Simulation summary

When the gas-phase dissociation SnH2(NH2)⁻ → SnH(NH2) + H⁻ is calculated with ωB97M-V//ωB97X-D3(BJ) (remark: not checked against measurements), the energy of dissociation at 0 K is 2.49 eV.

When the gas-phase dissociation SiMe(NCO)⁻ → Si(NCO) + CH3⁻ is calculated with ωB97M-V//ωB97X-D3(BJ) (remark: not checked against measurements), the energy of dissociation at 0 K is 3.88 eV.

We ran ωB97M-V//ωB97X-D3(BJ) on the gas-phase dissociation Rh(NMe2)3⁻ → Rh(NMe2)2⁻ + NMe2 (remark: not checked against measurements; a ground state's spin is unsure; spin-contaminated) and found that its energy of dissociation at 0 K is 1.94 eV.

We ran ωB97M-V//ωB97X-D3(BJ) on the gas-phase dissociation Ru(acac)2(CO)⁺ → Ru(acac)(CO)⁺ + acac (acac: acetylacetonato) (remark: not checked against measurements) and found that its energy of dissociation at 0 K is 3.85 eV.

We ran ωB97M-V//ωB97X-D3(BJ) on the gas-phase dissociation AlMe2(Me-amd)⁺ → AlMe2⁺ + Me-amd (Me-amd: N,N'-dimethylacetamidinato) (remark: not checked against measurements) and found that its energy of dissociation at 0 K is 3.50 eV.

When the gas-phase dissociation ZnMe(SH)⁻ → ZnMe + SH⁻ is calculated with ωB97M-V//ωB97X-D3(BJ) (remark: not checked against measurements), the energy of dissociation at 0 K is 1.47 eV.

We ran ωB97M-V//ωB97X-D3(BJ) on the gas-phase dissociation Hf(CF3)Cl3⁺ (rearranged) → HfCl3⁺ + CF3 (remark: not checked against measurements) and found that its energy of dissociation at 0 K is 1.19 eV.

We ran ωB97M-V//ωB97X-D3(BJ) on the gas-phase dissociation Hf(NMe2)2(OMe)⁻ → Hf(NMe2)(OMe)⁻ + NMe2 (remark: not checked against measurements) and found that its energy of dissociation at 0 K is 3.80 eV.

When the gas-phase dissociation GaMe(NMe3)⁺ → Ga(NMe3)⁺ + CH3 is calculated with ωB97M-V//ωB97X-D3(BJ) (remark: not checked against measurements), the energy of dissociation at 0 K is 0.94 eV.

We ran ωB97M-V//ωB97X-D3(BJ) on the gas-phase dissociation SiF3(NEt2)⁻ → SiF2(NEt2)⁻ + F (remark: not checked against measurements; the ion is at best metastable; a dipole-bound anion wouldn't show in this basis) and found that its energy of dissociation at 0 K is 4.29 eV.

When the gas-phase dissociation CF3CH=CHCF3⁺ → CF3CHCH + CF3⁺ (parent molecule: (E)-1,1,1,4,4,4-hexafluoro-2-butene) is calculated with ωB97M-V//ωB97X-D3(BJ) (remark: not checked against measurements), the energy of dissociation at 0 K is 2.21 eV.

When the gas-phase dissociation Co(CO)2(NO)(PH3)⁻ → Co(CO)2(PH3) + NO⁻ is calculated with ωB97M-V//ωB97X-D3(BJ) (remark: not checked against measurements; spin-contaminated), the energy of dissociation at 0 K is 2.31 eV.

We ran ωB97M-V//ωB97X-D3(BJ) on the gas-phase dissociation HfCpMe3⁻ → HfCpMe2⁻ + CH3 (remark: not checked against measurements; the ion is at best metastable) and found that its energy of dissociation at 0 K is 2.87 eV.

When the gas-phase fragmentation [Ga(SH)]⁺ → Ga⁺ + SH is calculated with ωB97M-V//ωB97X-D3(BJ) (remark: not checked against measurements), the energy of dissociation at 0 K is 0.56 eV.

When the reaction IrH2F⁺(g) → IrH2⁺(g) + F(g) is calculated with ωB97M-V//ωB97X-D3(BJ) (remark: not checked against measurements), the energy of dissociation at 0 K is 3.32 eV.

We ran ωB97M-V//ωB97X-D3(BJ) on the gas-phase dissociation Hf(OMe)4(OH2)⁺ → Hf(OMe)3(OH2)⁺ + OCH3 (remark: not checked against measurements) and found that its energy of dissociation at 0 K is 1.13 eV.

We ran ωB97M-V//ωB97X-D3(BJ) on the gas-phase dissociation NEt3⁺ → CH3CHN(CH2CH3)2⁺ + H (parent molecule: triethylamine) (remark: not checked against measurements) and found that its energy of dissociation at 0 K is 1.32 eV.

When H⁺ loss from the rearranged gas-phase HfH2F2⁺ ion to give HfHF2 is calculated with ωB97M-V//ωB97X-D3(BJ) (remark: not checked against measurements), the energy of dissociation at 0 K is 7.50 eV.

We ran ωB97M-V//ωB97X-D3(BJ) on the gas-phase dissociation TiEtCl⁻ (rearranged) → TiCl⁻ + C2H5 (remark: not checked against measurements; a ground state's spin is unsure) and found that its energy of dissociation at 0 K is 2.05 eV.

When the gas-phase dissociation ScCl2(NEtMe)⁺ (rearranged) → ScCl(NEtMe) + Cl⁺ is calculated with ωB97M-V//ωB97X-D3(BJ) (remark: not checked against measurements), the energy of dissociation at 0 K is 10.37 eV.

We ran ωB97M-V//ωB97X-D3(BJ) on the gas-phase dissociation Mo(EtCp)(CO)(NO)⁺ → Mo(EtCp)(NO) + CO⁺ (remark: not checked against measurements; the double hybrid and the other functionals disagree; a ground state's spin is unsure) and found that its energy of dissociation at 0 K is 9.49 eV.

We ran ωB97M-V//ωB97X-D3(BJ) on the gas-phase dissociation Cu(NEt2)⁺ → Cu⁺ + NEt2 (remark: not checked against measurements) and found that its energy of dissociation at 0 K is 3.14 eV.

When the gas-phase dissociation CHCl=CHCl⁺ → CHClCCl + H⁺ (parent molecule: (Z)-1,2-dichloroethylene) is calculated with ωB97M-V//ωB97X-D3(BJ) (remark: not checked against measurements; the ion is twisted about the double bond), the energy of dissociation at 0 K is 8.75 eV.

We ran ωB97M-V//ωB97X-D3(BJ) on the gas-phase dissociation AlH2(NEtMe)⁻ → AlH2⁻ + NEtMe (remark: not checked against measurements; the ion is at best metastable) and found that its energy of dissociation at 0 K is 2.82 eV.

When formation of the NH2⁻ fragment ion from gas-phase As(NH2)2⁻ by neutral loss of As(NH2) is calculated with ωB97M-V//ωB97X-D3(BJ) (remark: not checked against measurements; a ground state's spin is unsure), the energy of dissociation at 0 K is 2.79 eV.

We ran ωB97M-V//ωB97X-D3(BJ) on the gas-phase dissociation Hf(EtCp)(NMe2)2⁻ → Hf(EtCp)(NMe2)⁻ + NMe2 (remark: not checked against measurements; more diffuse functions might bind the anion more) and found that its energy of dissociation at 0 K is 3.69 eV.

When the gas-phase dissociation YEtCl2⁻ (rearranged) → YEtCl⁻ + Cl is calculated with ωB97M-V//ωB97X-D3(BJ) (remark: not checked against measurements), the energy of dissociation at 0 K is 5.35 eV.

We ran ωB97M-V//ωB97X-D3(BJ) on the dissociation of gaseous SiHF3⁺ into SiF3 and H⁺ (remark: not checked against measurements) and found that its energy of dissociation at 0 K is 4.85 eV.

We ran ωB97M-V//ωB97X-D3(BJ) on the reaction SiF(NH3)⁺(g) → Si(NH3)⁺(g) + F(g) (remark: not checked against measurements) and found that its energy of dissociation at 0 K is 6.46 eV.

When the gas-phase dissociation SiMe2(OSiMe3)2⁺ → (CH3)3SiOSi(CH3)OSi(CH3)3⁺ + CH3 (parent molecule: octamethyltrisiloxane) is calculated with ωB97M-V//ωB97X-D3(BJ) (remark: not checked against measurements), the energy of dissociation at 0 K is 0.61 eV.

When the gas-phase dissociation Cu(OEt)⁻ → Cu + OEt⁻ is calculated with ωB97M-V//ωB97X-D3(BJ) (remark: not checked against measurements), the energy of dissociation at 0 K is 1.94 eV.

When the gas-phase dissociation PtMe(cod)⁻ (rearranged) → Pt(cod)⁻ + CH3 (cod: 1,5-cyclooctadiene) is calculated with ωB97M-V//ωB97X-D3(BJ) (remark: not checked against measurements), the energy of dissociation at 0 K is 3.32 eV.